## NaLuW2O8 (P2)
HSE06 results
theoretical direct gap Eg^dir: 5.08 eV

## WNb2Ba4O12 (R3m, no. 160)
r²SCAN results
atomic volume: 14 Å3/atom

## IrTa (Cmcm, no. 63)
PBE results
crystallographic density Dx: 18.62 g/cc
energy relative to competing phases: 16 meV/atom
E_coh: 8.32 eV per atom
electronic DOS g(EF): 0.58 per eV per atom

## CrRaFrF5 (I4/mmm, no. 139)
r2SCAN+U+rVV10 results
net magnetic moment μ: 0.0 μB per atom

## Na2InBi (Fm-3m)
HSE06 results
theoretical bandgap energy: 0.0 eV

## K5As2O4N9 (P1, no. 1)
r2SCAN+rVV10 results
E_f: -0.8 eV per atom

## RbPO3 (P2_1/c, no. 14)
r²SCAN results
crystallographic density Dx: 3.29 g/cc
energy relative to competing phases: -85 meV/atom
E_coh: 4.98 eV per atom

## Al3Os2 (I4/mmm, no. 139)
PBE results
elastic shear modulus: 116 GPa
Young's modulus: 292 GPa